## TiSbSe4, neutral vacant selenium site (next to 2 Sb and 1 Ti) in a sheet, 36-atom cell
GGA-PBEsol results
work function: 5.50 eV

## KRbLiHgF6 [#216]
DFT-LDA results
V/N: 13.8 A^3/atom

## tetradymite-type Bi2Se2Te, sodium substitutional on bismuth, 1 in 14
r2SCAN+rVV10 results
a-axis lattice constant: 4.223 Å
lattice constant c: 29.63 Å
average distance from the impurity site to the 6 nearest atoms: 3.106 Å
change in average atomic volume: -1.708 %

## Hf3SiC [#63], (110)-oriented surface, 9.7 Å film
HSE06 hybrid DFT results
remark: doubtful: it includes the strain energy of another functional's geometry
surface energy per unit area: 2.59 J/m^2

## NbMo3S7Se [Pm], Bi substituting for Mo (next to 6 S), 1 in 6
r2SCAN meta-GGA results
density of electronic states g(E) within roughly 0.4 eV on either side of the Fermi level: 0.186 states/eV per atom

## SrRuIrSi2 [#119], (100)-oriented surface, 8.3 Å film
DFT-LDA results
remark: doubtful: it includes the strain energy of another functional's geometry
surface energy per unit area: 2.04 J/m^2

## V6PdSb [#200], gold substitutional on palladium, 1 in 4
PET-OMat-S (machine-learned potential) results
energy of substitution: 0.09 eV

## LaAu9Zn3 [P-1], neutral Zn vacancy (6-fold site), 26-atom cell
HSE06 hybrid DFT results
density of electronic states g(E) within roughly 0.4 eV on either side of the Fermi level: 0.280 states/eV per atom

## TaRh [#10]
OFR2 results
remark: doubtful: it includes the strain energy of another functional's geometry
formation enthalpy: -0.44 eV atom⁻¹

## La2Ag4InGa3 [P-4m2]
r2SCAN meta-GGA results
a-axis lattice constant: 4.447 Å
lattice constant c: 11.10 Å

## Rb2AgRhCl6 [#164], (10-10)-oriented surface, 12.0 Å film
r2SCAN meta-GGA results
surface energy per unit area: 0.12 J/m^2

## La3Co2Si2N3 [I4/mmm], (100) surface, 7.5 Å film
r2SCAN meta-GGA results
density of electronic states g(E) within roughly 0.2 eV on either side of the Fermi level: 0.314 states/eV per atom

## SrIrPdGa2 [#129], (100)-oriented surface, 6.5 Å film
r2SCAN meta-GGA results
mean nearest-neighbour distance: 2.612 Å
film thickness (nucleus to nucleus): 4.572 Å
separation of the closest pair of atoms: 2.444 Å

## SrTaIr2Al [#119]
PET-OMat-S (machine-learned potential) results
c44: 45.42 GPa
νH: 0.349
vL (polycrystal): 4.075 km s⁻¹
shear sound speed (polycrystalline): 1.965 km s⁻¹
θD^el: 240.9 K

## Na2ScO6I [R-3], Te substituting for I, 1 in 4
GGA-PBEsol results
energy of substitution: -1.14 eV

## YSc4AlN6 [#6], neutral aluminum-on-scandium antisite (site 2 of 4), 24-atom cell
SCAN results
calculated largest energy gap near the Fermi level: 0.795 eV
calculated energy of the lowest unoccupied state relative to the highest occupied state: 0.795 eV

## SrCaAuAg [#216], (110)-oriented surface, 10.5 Å film
HSE06 hybrid DFT results
remark: doubtful
density of electronic states g(E) within roughly 0.2 eV on either side of the Fermi level: 0.663 states/eV per atom

## ferroelectric orthorhombic HfO2
WC results
calculated largest energy gap near the Fermi level: 4.281 eV
calculated energy of the lowest unoccupied state relative to the highest occupied state: 4.281 eV
experiment: HfO2 (phase not stated): band gap = 5.8 eV (approximate)

## Au2CuIn2Sn [P-4m2], Pt substituting for Cu, 1 in 4
r2SCAN+SOC results
remark: doubtful: it includes the strain energy of another functional's geometry
energy of substitution: -0.24 eV

## YScAgCu [#99], (110)-oriented surface, 4.8 Å film
r2SCAN meta-GGA results
work function: 3.32 eV

## Sr2Pd [#140], (101)-oriented surface, 7.6 Å film
HSE06 hybrid DFT results
remark: doubtful: it includes the strain energy of another functional's geometry
surface energy per unit area: 0.46 J/m^2

## SrPtO3 [#63], neutral vacant oxygen site (4-fold site), 30-atom cell, from the pure elements
GGA-PBEsol results
remark: doubtful
formation energy: 2.76 eV

## La3Pd6Zn2Al [#164], (10-10)-oriented surface, 4.9 Å film
WC results
density of electronic states g(E) within roughly 0.2 eV on either side of the Fermi level: 0.489 states/eV per atom

## La4Sb3Bi [#139]
r2SCAN meta-GGA results
density of electronic states g(E) within roughly 0.4 eV on either side of the Fermi level: 0.122 states/eV per atom

## KNaMoO2F4 [#129], (100)-oriented surface, 9.0 Å film
HSE06 hybrid DFT results
calculated lowest direct band-gap energy E_dir: 3.273 eV

## Ge6SSe3Te2 [P3m1], neutral Ge vacancy (site 6 of 6), 36-atom cell, from the pure elements
MACE-MPA-0 (machine-learned potential) results
formation energy: -0.05 eV

## hexagonal MgB2, (10-11)-oriented surface, 6.3 Å film
HSEsol results
remark: doubtful: it includes the strain energy of another functional's geometry
surface energy per unit area: 2.20 J/m^2

## ordered Pb3CdSe0.5Te3.5 [#6], neutral tellurium-on-lead antisite (site 5 of 6), 32-atom cell
rev-vdW-DF2 results
calculated largest energy gap near the Fermi level: 0.415 eV
calculated energy of the lowest unoccupied state relative to the highest occupied state: 0.415 eV

## Mg2AuGa2 [C2/m], Cu substituting for Au, 1 in 6
r2SCAN meta-GGA results
a-axis lattice constant: 9.929 Å
b: 3.543 Å
lattice constant c: 11.14 Å
average distance from the impurity site to the 9 nearest atoms: 2.682 Å
change in average atomic volume: -1.564 %

## NiAg2Al4 [#107]
r2SCAN meta-GGA results
density of electronic states g(E) within roughly 0.4 eV on either side of the Fermi level: 0.367 states/eV per atom

## Rh4InSe8 [#216]
HSE06 hybrid DFT results
remark: doubtful: it includes the strain energy of another functional's geometry
formation enthalpy: -0.62 eV atom⁻¹

## TiZnIn2 [P4/mmm]
OFR2 results
remark: doubtful: it includes the strain energy of another functional's geometry
formation enthalpy: -0.15 eV atom⁻¹